Computed values

- Mg₂O₃Zn (#9), under biaxial strain of -2.4% in the (001) plane: HSE06 computed band gap 4.28 eV
- Al₂NOSc₆ (#225): PBEsol (remark: without LO-TO splitting) top optical phonon 535 cm⁻¹
- BaCaCuLa₂ (#123): r2SCAN computed band gap 0.00 eV
- GaMg₃Sr (#63): optB86b-vdW (remark: doubtful: it includes the strain energy of another functional's geometry) energy of mixing from SrGa4 and SrMg4 in the I4/mmm structure -66.13 meV/atom
- Al₂Pt₄TiY (#187): PET-OMat-S (machine-learned potential) (remark: without LO-TO splitting) top optical phonon 319 cm⁻¹
- NbTa3 (P42/mmc): HSE06 elastic constant C33 253.9 GPa, elastic constant C44 58.79 GPa, Poisson's ratio (Hill average) 0.356, longitudinal speed of sound in a polycrystal 4.500 km/s, transverse speed of sound in a polycrystal 2.127 km/s, elastic Debye temperature 269.5 K [lab value: Nb0.25Ta0.75 (alloy, Im-3m): Debye temperature = 260 K]
- AlIr₇ (#225): LDA density of states within about 0.2 eV of the Fermi level 0.781 states/eV per atom
- Cd2SnO4 (Pbam), +2.25% uniaxial strain along [001]: DD-RSH-CAM computed band gap 3.03 eV